At the r2SCAN level, TiRh (Cmmm) shows an unscreened Drude plasma frequency ħω_p of 4.80 eV, a lowest unscreened intraband plasma energy over electric-field directions of 4.55 eV, a lowest plasmon excitation energy of 11.19 eV, a fraction of incident sunlight absorbed by an opaque specimen of 42 %, a light transmittance τ<sub>v</sub> of a 10 nm layer of 23 % and a width of the energy range where the principal components of Re ε differ in sign of 0.00 eV.
At the r2SCAN with spin–orbit coupling level, CsC<sub>2</sub>N<sub>7</sub>O<sub>6</sub> (P-1) shows a spin-splitting energy ΔE (VB) of 0.00 meV, a k-linear spin-splitting coefficient of the valence band of 0.00 eV Å, a CB spin splitting of 0.00 meV and a coefficient α of the linear-in-k spin splitting in the conduction band of 0.00 eV Å.
At the r2SCAN level, NiIr<sub>3</sub> (I4/mmm) shows an orbital-resolved DOS at E<sub>F</sub> for Ni 3d (eV⁻¹ per Ni atom) of 1.17 and an orbital-resolved DOS at E<sub>F</sub> for Ir 5d (eV⁻¹ per Ir atom) of 0.86.
According to r2SCAN+rVV10, Ag2HgSnTe4 (I-42m) has a L* of 60, an a* (CIELAB colour) of 2, a CIELAB b* (+ yellow, − blue) of -3 and a C* of 4.